Formula; Case; Theory; Remark; Core-level Al 2p3/2 binding energy (from the vacuum level of the adsorbate-free surface, calibrated to one measured line) [eV]
bare AlN (10-10) substrate; "surface Al atom (bonded to 3 N, and to F of the adsorbate; 0.1 Å above the adsorbate-free surface's top heavy atom; one of 2 alike) beside intact adsorbed BF3, adsorption density 1.08 nm⁻²"; PBEsol ΔSCF on r2SCAN+rVV10 geometries; "its lab check passed, but had no case like this; its calibration, in a metal, may not carry over; at best metastable, as a reacted form is lower; a bond of the surface opens"; 78.18